Simulation summary

formula, space group, theory, compression modulus [GPa]
TiBe2, Fd-3m, DFT-r2SCAN, 128